First-principles data

formula, case, functional, remark, bond length Al-F [Å], shortest bond length Al-N [Å], longest bond length Al-N [Å]
"AlN(0001), with three F for every four top Al atoms", "surface Al atom (bonded to F and 3 N; 1.7 Å below the adsorbate-free surface's top heavy atom; one of 3 alike) beside intact adsorbed acetylacetone (enol), coverage 1.00 per nm²", r2SCAN+rVV10, the slab has an unscreened polarization field; a bond of the surface opens, 1.66, 1.90, 1.91